Simulation summary

Au4FP2Y [Pm]
functional: r2SCAN+rVV10
theoretical density: 11.03 g/cm³
decomposition energy (negative if stable): 115 meV atom⁻¹
cohesive energy: 4.44 eV atom⁻¹
Fermi-level density of states: 0.17 per eV per atom

Sr2AgF7 (strontium silver fluoride) [P-1]
functional: DFT-r2SCAN
theoretical density: 4.80 g/cm³
decomposition energy (negative if stable): 10 meV atom⁻¹
cohesive energy: 4.29 eV atom⁻¹